First-principles data

r²SCAN+rVV10 run on amorphous Al2O3 with 7.2 OH per nm², carrying the product of O-H* + Ru(acac)2(CO)2 → O-Ru(acac)(CO)2* + Hacac, reaction Ru(acac)(CO)2* + H2 → RuH(CO)2* + Hacac, simulation cell cross-section 2.22 nm² (remark: one patch of a glass that a learned potential made; the slab has a lower form) finished: H-O distance at the transition state (a bond that the reaction forms) = 1.25 Å, Ru-H distance at the transition state (a bond that the reaction forms) = 1.70 Å, H-H distance at the transition state (a bond that the reaction breaks) = 1.11 Å, Ru-O distance at the transition state (a bond that the reaction breaks, shorter of two) = 2.13 Å, Ru-O distance at the transition state (a bond that the reaction breaks, longer of two) = 2.30 Å, lower bound on the transition state's imaginary frequency = 1109 cm-1
r²SCAN+rVV10 run on amorphous HfO2 with 6.7 OH per nm², carrying the product of O-H* + MoOF4 → O-MoOF3* + HF, reaction MoOF3* + H2 → MoHF3(OH)*, simulation cell cross-section 1.19 nm² (remark: one patch of a glass that a learned potential made; the precursor's own reaction is doubtful) finished: H-O distance at the transition state (a bond that the reaction forms) = 1.26 Å, Mo-H distance at the transition state (a bond that the reaction forms) = 1.87 Å, H-H distance at the transition state (a bond that the reaction breaks) = 1.01 Å, lower bound on the transition state's imaginary frequency = 1568 cm-1